DFT results

slab model of the orthorhombic Pca21 Hf₀.₅Zr₀.₅O₂ (001) surface (free-standing, 6 cation layers), polar axis c, Hf and Zr in alternate planes, at +3% biaxial strain, bare, faces named by its polarization as cut by r²SCAN+rVV10 (remark: not checked against measurements; the film left that phase as it relaxed, and what it became depends on the search) → excess stress per surface in the direction of the 5.19 Å cell edge (positive values tensile) -7.57 N/m, excess stress per surface transverse to the 5.19 Å cell edge (positive values tensile) -3.47 N/m, excess shear stress per face along the 5.19 Å cell edge (absolute value) 0.06 N/m